Simulation summary

amorphous Ga-Zn oxide (Ga:Zn = 2:1), Ga atom (with a share of the trapped electrons; neighbours O at 1.85, 1.90 and 1.93 Å; nearest metal Ga at 2.53 Å; 3.07 Å from the defect) at an O vacancy holding one H (charge -1; as H on metal; the missing O was bonded to 2 Ga and 1 Zn; nearest metals Ga at 1.8 Å, Ga at 1.9 Å, Ga at 3.1 Å, Ga at 3.1 Å and Zn at 3.3 Å)
functional: LAK ΔSCF on r2SCAN geometries
remark: not checked against measurements; a learned potential made the glass; metals trap two of the electrons; without the cell's charged background, about 0.2 eV higher per unit of positive charge
Ga 2p binding energy relative to the average for gallium in the defect-free film: -0.45 eV

amorphous GaZnO_x (Ga/Zn = 1/1), Ga atom (with a share of the trapped electrons; neighbours O at 1.87, 1.92 and 1.94 Å; nearest metal Ga at 2.46 Å; 4.96 Å from the defect) at interstitial H (charge -1; as a hydroxyl; nearest metals Zn at 2.4 Å, Zn at 2.5 Å, Ga at 2.6 Å, Ga at 2.8 Å and Zn at 3.0 Å)
functional: LAK ΔSCF on r2SCAN geometries
remark: not checked against measurements; a learned potential made the glass; metals trap two of the electrons; includes a lasting rearrangement of the glass; without the cell's charged background, about 0.2 eV higher per unit of positive charge
Ga 2p binding energy relative to the average for gallium in the defect-free film: -0.51 eV

Al2O3-covered GaN(0001), Ga atom (bonded to 3 N at 1.91 to 1.93 Å and 1 F at 1.91 Å; bonded to the added F; 1.1 Å into the GaN from the interface at the Ga face (0001) of GaN) at an O vacancy with added 2 F (charge 0; 0.7 Å into the amorphous Al2O3 from the interface at the Ga face (0001) of GaN) in a stack
functional: r2SCAN ΔSCF on HSE06 geometries
remark: atoms' shifts narrowly missed their lab check; one small model of the interface; the glass has partly ordered
ΔE_B(Ga 2p) relative to the same atom in the defect-free system: 0.49 eV

amorphous In-Ga oxide (In:Ga = 1:5), Ga atom (neighbours O at 1.84, 1.87 and 1.87 Å; H at 1.54 Å; nearest metal Ga at 3.13 Å; 1.54 Å from the defect) at an O vacancy holding two H (charge 0; as two H on metals; the missing O was bonded to 1 In and 2 Ga; nearest metals Ga at 2.0 Å, In at 2.0 Å, Ga at 2.4 Å, Ga at 3.0 Å and Ga at 3.2 Å)
functional: r2SCAN ΔSCF
remark: not checked against measurements; a learned potential made the glass
Ga 2p binding energy relative to the average for gallium in the defect-free film: 0.12 eV

amorphous In-Ga-Zn oxide (In:Ga:Zn = 3:2:1), Ga atom (neighbours O at 1.85, 1.91, 2.04 and 2.09 Å; H at 1.62 Å; nearest metal In at 3.07 Å; 1.62 Å from the defect) at an O vacancy holding one H (charge -1; as H on metal; the missing O was bonded to 2 In and 1 Ga; nearest metals Ga at 1.9 Å, In at 2.3 Å, In at 2.3 Å, In at 3.3 Å and In at 3.5 Å)
functional: r2SCAN ΔSCF
remark: not checked against measurements; a learned potential made the glass; it may ionize in a larger cell; metals trap two of the electrons, and in HSE06 such forms are almost never as stable as charge +1; without the cell's charged background, about 0.2 eV higher per unit of positive charge
Ga 2p binding energy relative to the average for gallium in the defect-free film: -0.22 eV

amorphous InGaO_x (In/Ga = 2/1), Ga atom (with a share of the trapped electrons; neighbours O at 1.88, 1.90 and 1.94 Å; nearest metal Ga at 2.55 Å; 1.68 Å from the defect) at an O vacancy (charge 0; the missing O was bonded to 2 In and 2 Ga; nearest metals Ga at 1.6 Å, Ga at 1.7 Å, In at 2.6 Å, In at 2.8 Å and Ga at 3.4 Å)
functional: HSE06 ΔSCF on r2SCAN geometries
remark: not checked against measurements; a learned potential made the glass; includes a lasting rearrangement of the glass
Ga 2p binding energy relative to the average for gallium in the defect-free film: 0.10 eV

pseudomorphic Al0.25Ga0.75As/GaAs(001), Ga atom (bonded to 4 As at 2.44 to 2.49 Å; 2.5 Å from the defect's centre; 6.3 Å into the Al0.25Ga0.75As from the interface) at interstitial H (charge -1; 4.8 Å into the Al0.25Ga0.75As from the interface) in a stack
functional: r2SCAN ΔSCF on HSE06 geometries
remark: atoms' shifts narrowly missed their lab check; one small model of the interface; the alloy is an ordered stand-in
ΔE_B(Ga 2p) relative to the same atom in the defect-free system: -0.35 eV

amorphous Ga2O3, Ga atom (with a share of the trapped electrons; neighbours O at 1.88, 1.89 and 1.95 Å; nearest metal Ga at 2.41 Å; 2.83 Å from the defect) at interstitial H (charge -1; as a hydroxyl; nearest metals Ga at 2.4 Å, Ga at 2.6 Å, Ga at 2.8 Å, Ga at 2.8 Å and Ga at 2.9 Å)
functional: r2SCAN ΔSCF
remark: not checked against measurements; a learned potential made the glass; metals trap two of the electrons; without the cell's charged background, about 0.2 eV higher per unit of positive charge
Ga 2p binding energy relative to the average for gallium in the defect-free film: -0.24 eV

amorphous InGaO_x (In/Ga = 1/2), Ga atom (neighbours O at 1.81, 1.87, 1.92, 2.08 and 2.08 Å; nearest metal In at 3.06 Å; 2.73 Å from the defect) at interstitial H (charge +1; as a hydroxyl; nearest metals In at 2.5 Å, In at 2.5 Å, In at 2.7 Å, Ga at 2.7 Å and Ga at 2.7 Å)
functional: LAK ΔSCF on r2SCAN geometries
remark: not checked against measurements; a learned potential made the glass; without the cell's charged background, about 0.2 eV higher per unit of positive charge
Ga 2p binding energy relative to the average for gallium in the defect-free film: 0.10 eV